Simulation summary

KMgBi (space group #129), neutral K vacancy (VK), supercell size: 24 atoms; r2SCAN (remark: doubtful); total magnetic moment per cell: 0.332 μB; largest on-site spin moment: 0.026 μB
BaN3Cl (space group P21/m), neutral N vacancy (2-fold site), 30-atom cell; B1WC (remark: doubtful: the result may have an error that comes from the set-up or the analysis); largest on-site spin moment: 0.258 μB
Ta4Co5IrAl6 (space group #42); PBEsol; density of electronic states g(E) within roughly 0.4 eV on either side of the Fermi level: 0.956 states/eV per atom; near-EF spin polarization: -4.28 %; largest on-site spin moment: 0.570 μB; mixing energy relative to Ta2Co3Al3 and Ta2Ir3Al3 in the P-4m2 structure: 2.654 meV atom⁻¹
Mg2WRh3 (space group P4/mmm), neutral Mg vacancy, 24-atom cell, from the pure elements; optPBE-vdW (remark: doubtful: it includes the strain energy of another functional's geometry); E_f: 2.4 eV
Ti5Cr(100) surface (space group #65), film thickness 4.5 Å; r2SCAN; surface energy σ: 2.0 J/m^2
YbZnPb, (10-10) film, about 8 Å thick, with Hg for the outermost Zn; HSE06; E_vac − EF: 4.4 eV
Ca2YAu3 (space group Cmmm), (010) surface, 7.6 Å film; HSE06; E_vac − EF: 2.8 eV
Cs2AsPS6 (space group Imm2); MS1; formation enthalpy: -0.7 eV atom⁻¹